a-InGaZnO$_4$ at a low density of 5.24 g/cm³, In atom (neighbours O at 2.05, 2.12, 2.23 and 2.26 Å; nearest metal Ga at 3.11 Å; 2.0 Å from the defect) with the most spin in its sphere at an O vacancy with one H 3.9 Å away (charge 0; as H on metal; the missing O was bonded to 1 In, 2 Ga and 1 Zn; the metals nearest to the vacant site are In at 2.0 Å, Zn at 2.3 Å, Zn at 2.4 Å, In at 2.6 Å and Zn at 3.5 Å) by LAK on r2SCAN geometries (remark: a learned potential made the glass; it may ionize in a larger cell; this form is never the stable one in HSE06) → s contribution to the local spin moment in the PAW sphere 0.115 electrons, p spin population ρ$_p$ inside the atom's PAW sphere 0.067 electrons, d spin density integrated over the atom's PAW sphere -0.002 electrons
amorphous indium zinc oxide with an atomic In:Zn ratio of 1:1, O atom (neighbours Zn at 1.94 Å (which has 3 O), Zn at 2.01 Å (4 O), In at 2.11 Å (5 O), In at 2.19 Å (6 O); 2.62 Å from the defect) at an O vacancy with one H 2.7 Å away (charge 0; as H on metal; the missing O was bonded to 2 In and 1 Zn; the metals nearest to the vacant site are In at 1.7 Å, Zn at 2.1 Å, In at 2.2 Å, In at 3.1 Å and Zn at 3.7 Å) by r2SCAN meta-GGA (remark: a learned potential made the glass; this form is never the stable one in HSE06) → s contribution to the local spin moment in the PAW sphere 0.003 electrons, p spin population ρ$_p$ inside the atom's PAW sphere 0.038 electrons